DFT results

Calculations on SiMe3(NMe2) adsorbed on bare CoSi2(111), ending in a Si-Co-Si trilayer (coverage 0.91 per nm², intact) with r2SCAN+rVV10 yield a shortest N(adsorbate)-Si(surface) bond length of 2.07 Å, a maximum adsorption-induced Si–N bond length change of 0.128 Å, a maximum adsorption-induced C–N bond length change of 0.045 Å and a maximum adsorption-induced Si–C bond length change of -0.029 Å.

With rev-vdW-DF2, we obtain for SiF₃N(CH₃)₂* on Ni/Si-terminated NiSi(111) a shortest adsorbate-to-substrate N–Si bond distance of 2.16 Å, a length of the longest C-N bond within the adsorbed species of 1.51 Å, a N–Si bond distance in the adsorbate of 1.78 Å and a length of the longest Si-F bond within the adsorbed species of 1.59 Å.

Calculations on atomic N adsorbed on Mo/Si-terminated tetragonal MoSi2(110) with rev-vdW-DF2 yield a shortest adsorbate-to-substrate N–Si bond distance of 1.74 Å and a shortest adsorbate-to-substrate N–Mo bond distance of 2.40 Å.

With RPBE, we obtain for atomic N adsorbed on bare C54-TiSi2(001) (coverage 0.64 per nm²) (remark: may include a relaxation of the slab itself; the thin slab distorts; the surface is metastable, as it has a lower form) a shortest N(adsorbate)-Si(surface) bond length of 1.77 Å.